DFT results

Q: What does DFT (PBE) give for Hf$_2$TiC$_3$ (P$\bar{3}$m1, trigonal) ((0001)-plane biaxial strain: -1.5%)?
A: The mean atomic volume is 12 Å³/atom.